DFT results

Cu2SiO3 in Cmc21
functional: r2SCAN meta-GGA
remark: doubtful
softest optical mode frequency at q = 0 (negative if unstable): 31.77 1/cm
mean electronic dielectric constant ε_∞: 3.942
directionally averaged long-wavelength refractive index: 1.985

rhombohedral CIN in #160, pressure: 2 GPa
functional: DFT-LDA
softest optical mode frequency at q = 0 (negative if unstable): 175.8 1/cm

tetragonal AlRbF4 in #123
functional: BEEF-vdW
softest optical mode frequency at q = 0 (negative if unstable): 78.11 1/cm

tetragonal ZnZrGe2 in #129
functional: HSE06 hybrid DFT
softest optical mode frequency at q = 0 (negative if unstable): 91.05 1/cm

rhombohedral InCa2KBr6 in #146
functional: r2SCAN meta-GGA
softest optical mode frequency at q = 0 (negative if unstable): 34.59 1/cm
mean electronic dielectric constant ε_∞: 3.183
directionally averaged long-wavelength refractive index: 1.784
extraordinary minus ordinary refractive index: -0.028

SiSTe in R-3m, +1.5% biaxial strain in the (0001) plane
functional: rev-vdW-DF2
softest optical mode frequency at q = 0 (negative if unstable): 26.69 1/cm

monoclinic NbTaMg4N6 in #8, ε_biax = +2.4% in the (100) plane, all other strains zero
functional: r2SCAN meta-GGA
softest optical mode frequency at q = 0 (negative if unstable): 153.3 1/cm
mean electronic dielectric constant ε_∞: 5.055
directionally averaged long-wavelength refractive index: 2.248

cubic AlNiCrTi in #216, ε_[001] = -2.4%, uniaxial
functional: DFT (PBEsol)
softest optical mode frequency at q = 0 (negative if unstable): 217.2 1/cm

rhombohedral TaSrN2 in #166, in the unit cell of CaTaN2
functional: PET-OMat-S (machine-learned potential)
softest optical mode frequency at q = 0 (negative if unstable): 135.6 1/cm

cubic WScBaNaO6 in #216
functional: vdW-DF2
softest optical mode frequency at q = 0 (negative if unstable): -37.22 1/cm

L21 Ni2MgSb
functional: PET-MAD-S 1.6 (machine-learned potential)
softest optical mode frequency at q = 0 (negative if unstable): 79.46 1/cm

tetragonal Sn2Cd2MgTe5 in #119
functional: PET-MAD-S 1.6 (machine-learned potential)
softest optical mode frequency at q = 0 (negative if unstable): -36.22 1/cm